low-density amorphous InGaZnO<sub>4</sub> (4.75 g/cm³), Ga atom (bonded to 4 O; 4.00 Å from the defect) at an O vacancy (charge +2; the missing O was bonded to 1 In, 1 Ga and 2 Zn; nearest metals Zn at 2.0 Å, Ga at 2.1 Å, Zn at 2.1 Å, In at 2.9 Å and Zn at 3.1 Å)
functional: r2SCAN
remark: such values missed their lab check; a learned potential made the glass
C_Q(⁷¹Ga): -14.4 MHz
quadrupolar asymmetry: 0.43

non-crystalline SiO<sub>2</sub> carrying 4.1 OH per nm² of surface, I atom (in a molecule with no bond to the surface; bonded to C; accepting 2 H bonds from O) of intact adsorbed EtI, surface coverage 0.69 nm⁻²
functional: r2SCAN ΔSCF on r2SCAN+rVV10 geometries
remark: its lab check passed, but had no case like this; one small patch, and a learned potential made the glass; the surface is metastable, as it has a lower form
iodine 3d5/2 ionisation energy referred to the adsorbate-free surface's vacuum level after calibration against a single measured line: 626.13 eV